Computed values

Q: What does r²SCAN ΔSCF on r²SCAN+rVV10 geometries give for a Hf atom (in Cl3Hf; bonded to 3 Cl, and to 3 O of the surface) of reacted HfCl4 (split into Cl3Hf (on Hf and O) and Cl (on Hf)) on hydroxylated monoclinic HfO₂(1̄11) surface (2.3 terminal OH/nm², 2.3 bridging OH/nm²) (θ = 0.76 nm⁻²) (remark: not checked against measurements; other products may be lower; less sure for a transition metal in a compound)?
A: The Hf 4f7/2 chemical shift referenced to the hafnium atom bonded to 4 Cl in the free HfCl₄ molecule is -2.35 eV, the initial-state term of ΔEB(Hf 4f7/2) relative to Hf attached to 4 Cl in HfCl₄ gas is -1.12 eV and the final-state contribution to the Hf 4f7/2 core-level shift relative to Hf bonded to 4 Cl in gas-phase HfCl₄ is -1.23 eV.